DFT results

| crystal | space group | system | functional | remark | computed minimum direct band gap [eV] |
|---|---|---|---|---|---|
| NiPdCs₄Sb₄ | C2/m | in the Cs₄PdNiAs₄ lattice | HSE06 | doubtful: the step to a band edge, which was taken from another method's bands, may not hold here | 0.937 |